First-principles data

| compound | space group | system | method | remark | result |
|---|---|---|---|---|---|
| oxygen vacancy in amorphous In–Ga–Sn–O (In:Ga:Sn = 1:1:1) | - | - | HSE06 hybrid DFT | a learned potential made the glass; probably too shallow; leaves out levels buried in the valence band; some of its traps are shallow in r2SCAN, and may ionise in a larger cell | σ of the occupied KS defect level over sites, charge 0 0.36 eV |
| Pca2_1 Hf<sub>0.5</sub>Zr<sub>0.5</sub>O<sub>2</sub>(111) ferroelectric capacitor with Rh(111) electrodes under short-circuit boundary conditions | - | 6 cation planes thick, ordered alloy, fcc Rh strained to fit the film, abrupt single-domain model, polarization counted from cubic fluorite, with 1 O removed for each outermost cation at its top interface, polarized away from the top interface | LDA on r2SCAN+rVV10 geometries | the same calculation in HSE06 missed its lab check | electron SBH at the interface on the tail side of the polarization vector 1.37 eV; electron barrier height for polarization directed toward the interface 1.77 eV; Φ<sub>p</sub> (P pointing away from the interface) 2.59 eV; hole Schottky barrier height with polarization pointing toward the interface 2.19 eV |
| clean (001) face of TiSi<sub>2</sub> in the C54 structure | - | In atom (bonded to Si of the surface) of reacted InCl3 (split into In (on Si) and 3 × Cl (on Ti)), coverage 0.64 × 10¹⁴ cm⁻² | r2SCAN ΔSCF on r2SCAN+rVV10 geometries | its lab check passed, but had no case like this; the thin slab distorts; the surface is metastable, as it has a lower form; its calibration, in a metal, may not carry over; other products may be lower | In 3d5/2 core-level binding energy relative to E<sub>F</sub> (calibrated against one experimental peak) 444.53 eV |
| Cd-substituted InSb (F-43m, 6.25% Cd occupancy on the In site, 9.0×10²⁰ cm⁻³) | - | non-SOC calculation, ordered array of charge-neutral dopants, undoped r2SCAN+rVV10 cell parameters | HSE06 on r2SCAN geometries | this method missed its lab check | blue shift of the absorption edge 0.606 eV; optical effective mass of holes m*<sub>opt</sub> 0.392 m0; Drude plasma frequency 1.78 eV |
| hydrogen-terminated silicon (100)-(2×1) with one hydrogen atom at each end of every dimer | - | band of the antisymmetric C-H stretch of CH3 bonded to N (mixed with the antisymmetric C-H stretch of CH3 bonded to C; the higher in wavenumber of 2 such; 2 modes per cell) at the reacting site after the step Si-H* + Mo(NtBu)2(NMe2)2 → Si-Mo(NtBu)2(NMe2)* + HNMe2, computational cell 1.2 nm² in area | r2SCAN+rVV10 | the product may have lower forms | intensity-weighted harmonic frequency ΣI_iω_i/ΣI_i 3109 cm⁻¹; anharmonicity-corrected wavenumber (Morse model) 2978 cm⁻¹; harmonic frequency of the deuterated isotopologue (D replacing H) 2302 cm⁻¹ |
| a free-standing (111) film of 6 cation layers cut from polar orthorhombic (Pca21) Hf0.5Zr0.5O2 | - | polar axis c, Hf and Zr in alternate planes, with 1 × (OH⁻ added on the positive face and H⁺ added on the negative face), doped with 1 La for Hf and 1 interstitial H per 45 Å² cell, dopants in the outermost cation layer at the polarization's positive face | PBEsol on r2SCAN+rVV10 geometries | not checked against measurements | solution energy E<sub>sol</sub> referenced to h-La<sub>2</sub>O<sub>3</sub>, H<sub>2</sub>O and m-HfO<sub>2</sub> -2.113 eV per La |
| aqueous cleavage of the Si-O bond of Si(OSiH3)2(O⁻)-OSiH3 (a cluster model of SiO2 in an alkali) by water | - | 3 additional explicit water molecules, pure water, associative mechanism | B3LYP-D4/C-PCM | this method missed its lab check | free energy difference at 25 °C between the two points that fix the ωB97M-V barrier (upper minus lower) 84.8 kJ/mol |
| polar orthorhombic (Pca21) Hf0.5Zr0.5O2 with Eu on 6.25% of the cation sites and compensating vacancies on 1.56% of the O sites | - | stress-free, one quasi-random Hf15Zr15Eu2O63 cell, uniform polarization reversal with the polar and spacer layers swapping roles | HSE06 on r2SCAN+rVV10 geometries | 4f levels left out | calculated bandgap energy (at the transition state) 5.15 eV |
| Cl atom transfer from adsorbed AlH(CH<sub>3</sub>)Cl to the Al-terminated Ni<sub>2</sub>Al<sub>3</sub>(10-11) surface, leaving AlH(CH<sub>3</sub>)* | - | - | r2SCAN+rVV10//rev-vdW-DF2 | this method puts whole depositions too far uphill | energy of reaction with all species adsorbed separately -0.11 eV |
| gallium monoarsenide | F-43m | B substituting for Ga at the Ga core of a 90° Shockley partial, Burgers vector 1/6⟨112⟩, line along ⟨110⟩, glide plane (111), core structure: glide set, with the double-period reconstruction, one defect per 16.0 Å of line | r2SCAN meta-GGA | this method missed its lab check in Si | dislocation binding energy of the defect with charge 0, positive if attractive 0.46 eV |
| gallium mononitride | - | beryllium-for-gallium substitution adjacent to a boron-for-gallium substitution, M<sub>tot</sub> = 1 μ_B at q = 0, M<sub>tot</sub> = 0 μ_B at q = -1 | HSE06 hybrid DFT | the pair isn't bound at some charges; such energies were too low in their lab check | vertical PL energy, conduction band electron captured by the defect at q = 0 1.24 eV; vertical photoionisation energy for hole release from charge state 0 1.97 eV |
| bilayer of WSiGeN4 (N-Ge-N-W-N-Si-N from the bottom) on WSi2N4 in AbBcBbA BcCaCcB stacking | - | registry given bottom first, anions in caps, strained to a shared lattice constant a | r2SCAN+rVV10 | not checked against measurements | Γ-point valence band edge referenced to the upper vacuum level -4.444 eV; layer 1 character of the valence-band maximum (bottom layer = 1) 99 %; layer 2 character of the valence-band maximum (bottom layer = 1) 1 %; CB edge position (K point) vs. top vacuum level -3.102 eV; fraction of the CBM probability density in layer 1 from the bottom 0.00 %; fraction of the CBM probability density in layer 2 from the bottom 100 % |
| polar o-Hf<sub>0.5</sub>Zr<sub>0.5</sub>O<sub>2</sub> with 6.25% of the cations replaced by Mg and 3.12% of the O sites left vacant as compensation | - | Hf<sub>15</sub>Zr<sub>15</sub>Mg<sub>2</sub>O<sub>62</sub> SQS supercell, one configuration, matched to the polar phase's (111) plane at +2% biaxial strain, own lowest-energy orientation | DFT-LDA | not checked against measurements | energy relative to the polar orthorhombic Pca2_1 film -1.5 meV per formula unit |
| added nickel atom in amorphous SiOₓ at x = 1.75 | - | E<sub>F</sub> halfway between the valence and conduction band edges | PBEsol on r2SCAN geometries | not checked against measurements; the glass is a bond-switching model | charge state with the lowest formation energy 0.00 e |
| the reaction CH2CH(CH)O* → CH2CHO* + CH* on Pt(111) | - | - | rev-vdW-DF2 | - | C–C separation in the transition state of the bond undergoing scission 1.87 angstrom; imaginary frequency of the transition state (magnitude, rigid slab) 588 cm⁻¹; q<sub>ads</sub>(TS), net Bader charge -0.38 e; ZPE(TS) − ZPE(reactant state) -0.08 eV |
| a single Ru adatom at an A step (with a square microfacet), with Mn in every third site of its edge, of Ru(0001) | - | - | r2SCAN+rVV10 | this method missed its lab check on barriers; the added element's arrangement is assumed | migration barrier on the upper terrace, by hopping 0.606 eV; diffusion barrier for hopping along the lower step edge 1.260 eV; activation energy for hopping down over the step edge, starting at the upper edge 0.890 eV; Schwoebel barrier for hopping over the step edge (descent saddle less terrace saddle) 0.572 eV |